{"formula": "monoclinic As2Se3", "sg": "P21/c", "case": "start: r²SCAN", "xc": "G0W0 from r2SCAN", "minimum direct gap from r²SCAN-based G₀W₀ [eV]": 2.70, "energy of the minimum direct gap above E_g in r²SCAN-based G₀W₀ [eV]": 0.21, "measured": "As2Se3 (phase not stated): smallest direct gap = 2.2 eV (single crystal, optical absorption and photoconduction)"}
{"formula": "LiMgAlSi₃As₆", "sg": "P2₁", "case": "start: r²SCAN", "xc": "G0W0 from r2SCAN", "minimum direct gap from r²SCAN-based G₀W₀ [eV]": 1.99, "energy of the minimum direct gap above E_g in r²SCAN-based G₀W₀ [eV]": 0.00}
{"formula": "HgAlPSe", "sg": "Pca2₁", "case": "start: r²SCAN", "xc": "G0W0 from r2SCAN", "minimum direct gap from r²SCAN-based G₀W₀ [eV]": 2.30, "energy of the minimum direct gap above E_g in r²SCAN-based G₀W₀ [eV]": 0.00}
{"formula": "rutile GeO₂", "sg": "P4₂/mnm", "case": "start: r²SCAN", "xc": "G0W0 from r2SCAN", "minimum direct gap from r²SCAN-based G₀W₀ [eV]": 4.50, "energy of the minimum direct gap above E_g in r²SCAN-based G₀W₀ [eV]": 0.00, "measured": "band gap = 4.68 eV (rutile)"}